DFT results

Na2HfI6 in R-3, nanosheet, thickness of 3 layers; HSE06+D3; calculated band gap E_g: 3.31 eV
K2ZnGe2O6 in C222_1, Al atom occupying a Zn lattice site (Al_Zn), 1 of 4 replaced; MACE-MPA-0 (machine-learned potential); substitution energy E_sub: -3.70 eV
ordered AlP0.25As0.5Sb0.25 in I-42m; MACE-MPA-0 (machine-learned potential); formation energy from the elements: -0.42 eV per atom
AlIn3N4 in Pm-3m; DFT-r2SCAN; atomic volume: 11.8 A^3/atom